First-principles data

When Ca2UN3 (space group Immm, orthorhombic) is calculated with HSE06, the computed band gap is 2.4 eV. We ran r2SCAN on Li4PuO4 (space group C2/m, monoclinic) and found that its sizes of spin moments (with spin-orbit coupling, Pu) is 3.27 μB.